First-principles data

| Compound | Space group | Case | Functional | Remark | Result |
|---|---|---|---|---|---|
| trigonal Mo3ReS4Se4 | #156 | - | LDA | - | density of states within about 0.4 eV of the Fermi level 0.342 states/eV per atom |
| tetragonal Cu4MnTe4 | #121 | (001)-oriented surface, slab thickness = 17.7 Å | PBEsol | - | net magnetic moment 0.35 μB per atom |
| MgYAl4 | Immm | (100) surface, 8.9 Å film | LDA | doubtful: it includes the strain energy of another functional's geometry | surface energy 1.23 J/m² |
| trigonal Cd2HgSSe2 | #156 | Sb replacing Se (next to 1 Cd and 3 Hg), on 1 of 8 sublattice sites | optB88-vdW | doubtful: it includes the strain energy of another functional's geometry | substitution energy 1.25 eV |